Compound; Case; Theory; Remark; Mean ICOHP per H–Si bond, added H with 1 Si neighbours [eV]; Average covalent bond order ICOBI between H and Si for newly added H bonded to 1 Si
originally adsorbate-free Si(111) in the (2×2) adatom/rest-atom reconstruction, with 2.6 H nm⁻² added by adsorption; 1.53 nm² cell; r²SCAN+rVV10; "a rebuilt layer, which a real surface needn't reach; from a provisional projection"; -5.99; 0.92